Computed values

gaspéite (nickel carbonate), nickel-site gold, 1/8 substitution | r2SCAN meta-GGA | total magnetic moment per cell 1 μ_B | largest on-site spin moment 1.690 μ_B
ordered Sn0.375Si0.625 in P-43m, no. 215, neutral silicon vacancy defect (next to 1 Si and 3 Sn), 32-atom simulation cell | r2SCAN+rVV10 (remark: doubtful) | total magnetic moment per cell 0.378 μ_B | largest on-site spin moment 0.077 μ_B
ordered In0.5Al1.5O3 in R3, no. 146, neutral aluminum vacancy defect (site 2 of 3), 40-atom simulation cell | WC | total magnetic moment per cell 3 μ_B | largest on-site spin moment 0.235 μ_B
GeSi5N8 in Pm, neutral N vacancy (site 2 of 8), 28-atom cell | DFT (PBE) | total magnetic moment per cell 0.992 μ_B | largest on-site spin moment 0.214 μ_B
In5PAs3Sb in Cm, no. 8, neutral arsenic vacancy defect (site 2 of 3), 30-atom simulation cell | PBE0 (remark: doubtful) | total magnetic moment per cell 1 μ_B
Mn2SeTe in Cm, neutral Te vacancy, 32-atom cell | HSE03 | total magnetic moment per cell 0.000 μ_B | largest on-site spin moment 4.448 μ_B
HfZrS3Se in P3m1, no. 156, neutral sulfur vacancy defect (site 2 of 3), 24-atom simulation cell | r2SCAN+D3(BJ) (remark: doubtful: the moment doesn't fit the electron count, so bands are partly filled on this k-mesh) | total magnetic moment per cell 1.467 μ_B | largest on-site spin moment 0.217 μ_B
ordered Sc0.6Al0.4N in I4/mmm, no. 139, nitrogen-site oxygen (next to 4 Al and 2 Sc), with 10% oxygen | DFT-LDA (remark: doubtful) | total magnetic moment per cell 0.002 μ_B | largest on-site spin moment 0.000 μ_B
Pb2CdI6 in P3m1, no. 156, lead-site silver (site 1 of 2), 1/8 substitution | rev-vdW-DF2 | total magnetic moment per cell 0.988 μ_B | largest on-site spin moment 0.157 μ_B
Mg2PCl in R3m, no. 160, chlorine-site selenium, +1.2% biaxial strain in the (0001) plane (indexed on the ordered cell), 1 in 7 | DFT (PBE) (remark: doubtful: the moment doesn't fit the electron count, so bands are partly filled on this k-mesh) | total magnetic moment per cell 0.556 μ_B | largest on-site spin moment 0.039 μ_B
IrPt2Cu3 in P3m1, Ga substituting for Pt (next to 6 Cu and 6 Pt), 25% Ga | DFT (PBE) (remark: doubtful: the k-mesh, or the interpolation on it, may be too coarse) | total magnetic moment per cell 0.733 μ_B | largest on-site spin moment 0.417 μ_B
ordered Zr0.75Ti0.25O2 in Fmm2, no. 42, oxygen-site fluorine (3-fold site), 1/16 substitution | r2SCAN meta-GGA | total magnetic moment per cell 1 μ_B | largest on-site spin moment 0.453 μ_B
thortveitite-type yttrium pyrosilicate, silicon-site aluminum, with 25% aluminum | r2SCAN meta-GGA | total magnetic moment per cell 1.001 μ_B | largest on-site spin moment 0.355 μ_B
lead(II) fluoride (PbF2) in R-3m, no. 166, fluorine-site selenium, doped at 1 in 16, biaxially strained by -3% in the (111) plane | DFT-LDA | total magnetic moment per cell 1 μ_B | largest on-site spin moment 0.498 μ_B
Li8TiO6 in P63cm, no. 185, neutral interstitial fluorine atom, 30-atom simulation cell | DFT-LDA | total magnetic moment per cell 1 μ_B | largest on-site spin moment 0.468 μ_B
MgZnO2 in R-3m, Ag substituting for Mg, 1 in 7 | DFT (PBE) | total magnetic moment per cell 1 μ_B | largest on-site spin moment 0.334 μ_B
ordered In0.75Ga0.25P in R3m, no. 160, neutral indium-on-phosphorus antisite (site 2 of 4), 32-atom simulation cell | DFT (PBEsol) (remark: doubtful) | total magnetic moment per cell 0.214 μ_B | largest on-site spin moment 0.029 μ_B
MgZnSe2 in P3m1, neutral Zn vacancy (site 1 of 3), 36-atom cell | DFT (PBEsol) (remark: doubtful: the moment doesn't fit the electron count, so bands are partly filled on this k-mesh) | total magnetic moment per cell 0.626 μ_B | largest on-site spin moment 0.079 μ_B
4H-ZnS in P63mc, Ga substituting for Zn (site 1 of 2), 1 in 16 | DFT (PBE) (remark: doubtful: the moment doesn't fit the electron count, so bands are partly filled on this k-mesh) | total magnetic moment per cell 0.667 μ_B | largest on-site spin moment 0.213 μ_B
InGaSeTe in P-6m2, no. 187, gallium-site germanium, -0.5% biaxial strain in the (0001) plane (indexed on the ordered cell), 1 in 8 | PBEsol+D3 (remark: doubtful: the moment doesn't fit the electron count, so bands are partly filled on this k-mesh) | total magnetic moment per cell 0.609 μ_B | largest on-site spin moment 0.128 μ_B
Ag2GaAlS4 in I-4, neutral Ag-on-S antisite, 32-atom cell | r2SCAN+D4 | total magnetic moment per cell 1 μ_B | largest on-site spin moment 0.094 μ_B
titanium orthosilicate (TiSiO4) in P2, no. 3, titanium-site aluminum (site 2 of 2), 1/6 substitution | r2SCAN meta-GGA | total magnetic moment per cell 1 μ_B | largest on-site spin moment 0.127 μ_B
Ga3ScAl2N6 in P31m, no. 157, neutral nitrogen vacancy defect (next to 1 Al and 3 Ga), 36-atom simulation cell | DFT (PBE) (remark: doubtful) | total magnetic moment per cell 0.076 μ_B | largest on-site spin moment 0.009 μ_B
cubic perovskite KMnF3 in Pm-3m, Cs substituting for K, 1 in 8 | PBEsol+U | total magnetic moment per cell 0.000 μ_B | largest on-site spin moment 4.663 μ_B